Calculated properties

HSE06 on r2SCAN+rVV10 geometries run on AlN:Li,Hf (12.5 and 25 cat%, respectively), layered hexagonal structure with the layers fixed flat, fully relaxed, single Al30Hf12Li6N48 SQS (remark: not checked against measurements) finished: highest filled level relative to the wurtzite phase's (aligned at the anions) = 0.17 eV, lowest empty level relative to the wurtzite phase's (aligned at the anions) = 0.07 eV
HSE06 on r2SCAN+rVV10 geometries run on zinc blende AlN with Mg on 6.25% of the cation sites and W on 2.08% of the cation sites, stress-free, one quasi-random Al44Mg3WN48 cell (remark: not checked against measurements) finished: highest filled level relative to the wurtzite phase's (aligned at the anions) = 0.01 eV, lowest empty level relative to the wurtzite phase's (aligned at the anions) = 0.25 eV
HSE06 on r2SCAN+rVV10 geometries run on Be/Si co-doped rocksalt GaN with 25% Be and 25% Si on the cation sites, fully relaxed, single Ga24Be12Si12N48 SQS (remark: not checked against measurements) finished: highest filled level relative to the wurtzite phase's (aligned at the anions) = -0.13 eV, lowest empty level relative to the wurtzite phase's (aligned at the anions) = -0.95 eV